DFT results

CeNiSb (P63/mmc) by r2SCAN → magnetic moment per atom 0.00 Bohr magnetons per atom